crystal & space group & method & ρ [g/cc] & signed distance to the hull of all other phases (positive above) [meV/atom] & cohesion energy [eV per atom] & N(E_F) [per eV per atom] \\
\hline
Nb4SiSb2 & I4/mcm & PBE & 7.91 & -8 & 5.87 & 0.65 \\